First-principles data

* HfO5Y2 (space group Cmcm): a fit to the RPA's screening (on r²SCAN's bands) inverse screening length 1.36 Å⁻¹
* AlCuHg2S4 (space group I-42m): a fit to the RPA's screening (on r²SCAN's bands) inverse screening length 1.24 Å⁻¹
* SbScTe3 (space group Pnma): a fit to the RPA's screening (on r²SCAN's bands) inverse screening length 1.17 Å⁻¹
* AlF4Na (space group Cmcm): a fit to the RPA's screening (on r²SCAN's bands) inverse screening length 1.49 Å⁻¹
* O6SY2 (space group P212121): a fit to the RPA's screening (on r²SCAN's bands) inverse screening length 1.46 Å⁻¹
* Li2Ga7 (space group R3m): a fit to the RPA's screening (on r²SCAN's bands) inverse screening length 1.16 Å⁻¹
* AlAs2K2Na (space group Ibam): a fit to the RPA's screening (on r²SCAN's bands) inverse screening length 1.10 Å⁻¹
* GeIn2Te (space group I-42d): a fit to the RPA's screening (on r²SCAN's bands) inverse screening length 1.11 Å⁻¹
* ZnInGaO4 (space group R3m): a fit to the RPA's screening (on r²SCAN's bands) inverse screening length 1.43 Å⁻¹
* orthorhombic F3Y: a fit to the RPA's screening (on r²SCAN's bands) inverse screening length 1.49 Å⁻¹
* alpha-AgAlO2: a fit to the RPA's screening (on r²SCAN's bands) inverse screening length 1.41 Å⁻¹
* Al2Os (space group I4/mmm): a fit to the RPA's screening (on r²SCAN's bands) inverse screening length 1.41 Å⁻¹
* wurtzite MgTe (space group P63mc): a fit to the RPA's screening (on r²SCAN's bands) inverse screening length 1.09 Å⁻¹
* Lu2(CN2)3 (space group R-3c): a fit to the RPA's screening (on r²SCAN's bands) inverse screening length 1.29 Å⁻¹
* HgO4Y2 (space group P-3m1): a fit to the RPA's screening (on r²SCAN's bands) inverse screening length 1.37 Å⁻¹
* Mg2O6SbSc (space group R3): a fit to the RPA's screening (on r²SCAN's bands) inverse screening length 1.44 Å⁻¹
* Hf3O13Pb4Te (space group R3m): a fit to the RPA's screening (on r²SCAN's bands) inverse screening length 1.35 Å⁻¹
* monoclinic Cu2S3Si: a fit to the RPA's screening (on r²SCAN's bands) inverse screening length 1.31 Å⁻¹
* BeGeP2 (space group I-42d): a fit to the RPA's screening (on r²SCAN's bands) inverse screening length 1.27 Å⁻¹
* zircon-type HfO4Si: a fit to the RPA's screening (on r²SCAN's bands) inverse screening length 1.48 Å⁻¹
* BaFSbSe2 (space group P-1): a fit to the RPA's screening (on r²SCAN's bands) inverse screening length 1.20 Å⁻¹
* defect chalcopyrite Al2HgTe4: a fit to the RPA's screening (on r²SCAN's bands) inverse screening length 1.13 Å⁻¹
* CaLa2S4 (space group I-42d): a fit to the RPA's screening (on r²SCAN's bands) inverse screening length 1.32 Å⁻¹
* Ag2AlBS4 (space group I-4): a fit to the RPA's screening (on r²SCAN's bands) inverse screening length 1.32 Å⁻¹
* Nb4O15Sr5 (space group P-3c1): a fit to the RPA's screening (on r²SCAN's bands) inverse screening length 1.39 Å⁻¹
* Al4SiO8 (space group C2/m): a fit to the RPA's screening (on r²SCAN's bands) inverse screening length 1.47 Å⁻¹
* YScSe3 (space group Pnma): a fit to the RPA's screening (on r²SCAN's bands) inverse screening length 1.26 Å⁻¹
* Mg2N3V (space group Cmc21): a fit to the RPA's screening (on r²SCAN's bands) inverse screening length 1.34 Å⁻¹
* defect chalcopyrite Ga2HgS4: a fit to the RPA's screening (on r²SCAN's bands) inverse screening length 1.24 Å⁻¹
* Ruddlesden–Popper O7Sr3Zr2 (space group Cmc21): a fit to the RPA's screening (on r²SCAN's bands) inverse screening length 1.39 Å⁻¹
* HgZn3Te4 (space group I-42m): a fit to the RPA's screening (on r²SCAN's bands) inverse screening length 1.16 Å⁻¹
* O6Pb2Pt (space group Pnnm): a fit to the RPA's screening (on r²SCAN's bands) inverse screening length 1.29 Å⁻¹